{"formula": "orthorhombic Cr3C (010) on cubic AlAs (110)", "xc": "r²SCAN+rVV10", "minimum interfacial distance [Å]": 2.29, "interface dipole barrier [eV]": 0.314}
{"formula": "P4132 Mo3Al2C(110) on P-4m2 AlInP2(100) [zincblende (110)]", "xc": "r²SCAN+rVV10", "minimum interfacial distance [Å]": 2.31, "interface dipole barrier [eV]": -0.336}
{"formula": "orthorhombic BaTiO3 (010) on cubic Si (100), fit 2", "xc": "r²SCAN+rVV10", "minimum interfacial distance [Å]": 1.65, "interface dipole barrier [eV]": -1.56}
{"formula": "P63/mcm Ta5N6(10-10) on P4/nmm Ba2OTe(001)", "xc": "r²SCAN+rVV10", "minimum interfacial distance [Å]": 2.76, "interface dipole barrier [eV]": 1.14}
{"formula": "hexagonal Ti (0001) on tetragonal ZnGeP2 (110)", "xc": "r²SCAN+rVV10", "minimum interfacial distance [Å]": 2.39, "interface dipole barrier [eV]": -0.0789}
{"formula": "tetragonal Sn (100) on rhombohedral TlSbTe2 (01-12)", "xc": "r²SCAN+rVV10", "minimum interfacial distance [Å]": 2.98, "interface dipole barrier [eV]": -0.252}
{"formula": "tetragonal Ti2N (110) on tetragonal Ba2ZrO4 (110)", "xc": "r²SCAN+rVV10", "minimum interfacial distance [Å]": 2.04}
{"formula": "tetragonal TiAl3 (101) on orthorhombic SrSi6N8 (010)", "xc": "r²SCAN+rVV10", "minimum interfacial distance [Å]": 1.89, "interface dipole barrier [eV]": 0.251}